| formula | space group | system | method | remark | result |
|---|---|---|---|---|---|
| amorphous In-Ga mixed oxide with a molar In-to-Ga ratio of 1:5 | - | Ga atom (with a share of the trapped electrons; neighbours O at 1.84, 1.88 and 1.91 Å; nearest metal In at 2.62 Å; 2.62 Å from the defect) at an O vacancy holding one H (charge -1; as H on metal; the missing O was bonded to 3 Ga; nearest metals Ga at 1.8 Å, Ga at 1.8 Å, Ga at 2.6 Å, Ga at 3.4 Å and Ga at 3.5 Å) | LAK ΔSCF on r2SCAN geometries | not checked against measurements; a learned potential made the glass; metals trap two of the electrons, and in HSE06 such forms are almost never as stable as charge +1; includes a lasting rearrangement of the glass; without the cell's charged background, about 0.2 eV higher per unit of positive charge | core-level Ga 2p binding-energy shift (relative to its element's mean in the defect-free film) -0.33 eV |
| amorphous In-Ga-Zn oxide (In:Ga:Zn = 1:4:1) | - | random atom, defect-free | r2SCAN ΔSCF | not checked against measurements; a learned potential made the glass | core-level Ga 2p binding-energy shift (relative to its element's mean in the defect-free film, mean over 16 sites) -0.01 eV; core-level Ga 2p binding-energy shift (relative to its element's mean in the defect-free film, lowest of 16 sites) -0.35 eV; core-level Ga 2p binding-energy shift (relative to its element's mean in the defect-free film, highest of 16 sites) 0.37 eV; scatter (1σ) of the core-level Ga 2p binding-energy shift (over 16 sites) 0.19 eV; core-level In 3d binding-energy shift (relative to its element's mean in the defect-free film, mean over 16 sites) -0.07 eV; core-level In 3d binding-energy shift (relative to its element's mean in the defect-free film, lowest of 16 sites) -0.50 eV |
| glassy Ga₂O₃ | - | Ga atom (neighbours O at 1.86, 1.93, 1.95 and 2.04 Å; H at 1.64 Å; nearest metal Ga at 3.09 Å; 1.64 Å from the defect) at an O vacancy holding one H (charge -1; as H on metal; the missing O was bonded to 3 Ga; nearest metals Ga at 2.0 Å, Ga at 2.0 Å, Ga at 2.6 Å, Ga at 2.7 Å and Ga at 3.0 Å) | HSE06 ΔSCF on r2SCAN geometries | not checked against measurements; a learned potential made the glass; metals trap two of the electrons; without the cell's charged background, about 0.2 eV higher per unit of positive charge | core-level Ga 2p binding-energy shift (relative to its element's mean in the defect-free film) -0.43 eV |
| zinc-blende GaAs | F-43m | As on Ga's site next to Te on As's site, charge +1, atom: Ga with 3 As at 2.43 to 2.44 Å and 1 Te at 2.64 Å, 2.6 Å from the defect | HSE06 ΔSCF on r2SCAN geometries | such values missed their lab check, which had only other elements; one k-point can split like atoms by about 0.3 eV | core-level Ga 2p binding-energy shift (relative to the perfect crystal) 0.30 eV |
| amorphous Ga-Zn oxide (Ga:Zn = 5:1) | - | Ga atom (with a share of the trapped electrons; neighbours O at 1.90, 1.93 and 1.94 Å; nearest metal Ga at 2.63 Å; 1.68 Å from the defect) at an O vacancy (charge 0; the missing O was bonded to 3 Ga; nearest metals Ga at 1.6 Å, Ga at 1.7 Å, Ga at 2.3 Å, Ga at 3.2 Å and Ga at 3.3 Å) | LAK ΔSCF on r2SCAN geometries | not checked against measurements; a learned potential made the glass; includes a lasting rearrangement of the glass | core-level Ga 2p binding-energy shift (relative to its element's mean in the defect-free film) -0.25 eV |
| amorphous Ga-Zn oxide (Ga:Zn = 2:1) | - | Ga atom (neighbours O at 1.89, 1.91, 1.92, 1.99 and 2.10 Å; nearest metal Zn at 2.73 Å; 3.94 Å from the defect) at an O vacancy (charge +2; the missing O was bonded to 2 Ga and 1 Zn; nearest metals Ga at 1.9 Å, Ga at 2.0 Å, Zn at 2.0 Å, Zn at 3.2 Å and Ga at 3.3 Å) | HSE06 ΔSCF on r2SCAN geometries | not checked against measurements; a learned potential made the glass; includes a lasting rearrangement of the glass; without the cell's charged background, about 0.2 eV higher per unit of positive charge | core-level Ga 2p binding-energy shift (relative to its element's mean in the defect-free film) 0.19 eV |
| amorphous Ga-Zn mixed oxide with a molar Ga-to-Zn ratio of 1:1 | - | Ga atom (with a share of the trapped electrons; neighbours O at 1.87, 1.89 and 1.96 Å; nearest metal Zn at 2.37 Å; 2.72 Å from the defect) at an O vacancy holding one H (charge -1; as H on metal; the missing O was bonded to 1 Ga and 2 Zn; nearest metals Zn at 1.5 Å, Zn at 2.1 Å, Ga at 2.7 Å, Ga at 2.9 Å and Ga at 3.4 Å) | LAK ΔSCF on r2SCAN geometries | not checked against measurements; a learned potential made the glass; metals trap two of the electrons; without the cell's charged background, about 0.2 eV higher per unit of positive charge | core-level Ga 2p binding-energy shift (relative to its element's mean in the defect-free film) -1.02 eV |
| amorphous 2:3:1 indium-gallium-zinc oxide | - | Ga atom (neighbours O at 1.82, 1.82, 1.90 and 1.92 Å; nearest metal Ga at 2.65 Å; 3.52 Å from the defect) at an O vacancy (charge +2; the missing O was bonded to 2 Ga and 1 Zn; nearest metals Ga at 2.0 Å, Zn at 2.1 Å, Zn at 2.7 Å, Ga at 3.2 Å and Ga at 3.2 Å) | HSE06 ΔSCF on r2SCAN geometries | not checked against measurements; a learned potential made the glass; includes a lasting rearrangement of the glass; without the cell's charged background, about 0.2 eV higher per unit of positive charge | core-level Ga 2p binding-energy shift (relative to its element's mean in the defect-free film) 0.81 eV |
| amorphous InGaZnO4 (cooled at 270 K/ps) | - | nearest metal to an H on metal at an O vacancy holding one H (charge -1; with two electrons trapped on metals) | r2SCAN ΔSCF | not checked against measurements; a learned potential made the glass; without the cell's charged background, about 0.2 eV higher per unit of positive charge; most sites may ionize in a larger cell; some sites aren't minima in HSE06; some sites include a lasting rearrangement of the glass; most sites are probably less stable than at charge +1 | core-level Ga 2p binding-energy shift (relative to its element's mean in the defect-free film, mean over 14 sites where that is Ga) -0.16 eV; core-level Ga 2p binding-energy shift (relative to its element's mean in the defect-free film, lowest of 14 sites where that is Ga) -0.75 eV; core-level Ga 2p binding-energy shift (relative to its element's mean in the defect-free film, highest of 14 sites where that is Ga) 0.11 eV; core-level Ga 2p binding-energy shift (relative to its element's mean in the defect-free film, mean over the 4 sites where it's bonded to 4 O and 1 H) -0.13 eV |
| monoclinic ZrO₂ | P2₁/c | Ga–C complex (Ga_{Zr}–C_{O}), charge +3, on the O site with 3 Zr at 2.05 to 2.16 Å, atom: Ga with 1 C at 1.92 Å and 4 O at 1.92 to 2.00 Å, part of the defect | r2SCAN ΔSCF | such values missed their lab check, which had only other elements | core-level Ga 2p binding-energy shift (relative to Ga on Zr's site at charge -1) 0.56 eV; initial-state part of the Ga 2p shift (relative to Ga on Zr's site at charge -1) 0.74 eV; final-state (screening) part of the Ga 2p shift (relative to Ga on Zr's site at charge -1) -0.18 eV |
| amorphous In-Ga mixed oxide with a molar In-to-Ga ratio of 1:2 | - | Ga atom (with a share of the trapped electrons; neighbours O at 1.87, 1.97 and 1.99 Å; nearest metal Ga at 2.67 Å; 1.71 Å from the defect) at an O vacancy (charge 0; the missing O was bonded to 3 Ga; nearest metals Ga at 1.6 Å, Ga at 1.7 Å, Ga at 2.3 Å, Ga at 2.9 Å and Ga at 3.1 Å) | r2SCAN ΔSCF | not checked against measurements; a learned potential made the glass | core-level Ga 2p binding-energy shift (relative to its element's mean in the defect-free film) -0.29 eV |
| coherently strained Al₀.₂₅Ga₀.₇₅N on GaN(0001) | - | Ga atom (bonded to 3 N at 1.95 to 2.00 Å; 1.9 Å from the defect's centre; 3.5 Å into the GaN from the interface at the Ga face (0001) of GaN) at an N vacancy (charge 0; spin moment 1 μB; 4.2 Å into the GaN from the interface at the Ga face (0001) of GaN) in a stack | PBEsol ΔSCF on HSE06 geometries | atoms' shifts narrowly missed their lab check; one small model of the interface; the alloy is an ordered stand-in; the mean of any spin-split line | core-level Ga 2p binding-energy shift (relative to the mean line inside the GaN without the defect) -0.20 eV |